Compound	System	Theory	Remark	Mean energy of the second-lowest minority-spin Fe d level in the conduction band above the valence band edge [eV]	Bottom of the second-lowest minority-channel Fe d state in the conduction band, referenced to the valence band top [eV]	top of the second-lowest minority-spin Fe d level in the conduction band above the valence band edge [eV]	Filling of the second-lowest minority-channel Fe d resonance in the conduction band [%]	Percentage of the second-lowest minority-spin Fe d level in the conduction band localized on Fe [%]
W-site-doped 2H-WS2 (P63/mmc) with an atomic ratio Fe/(W + Fe) of 4.17% (7.7×10²⁰ cm⁻³)	bulk layered crystal, periodic array of neutral dopants, at the undoped r2SCAN+rVV10 lattice, site symmetry -6m2, no spin-orbit coupling	LAK on r2SCAN+rVV10 geometries	not checked against measurements; another form is close in energy, and other methods may prefer it; the valence band edge is ill-defined	2.08	1.98	2.15	0.0	45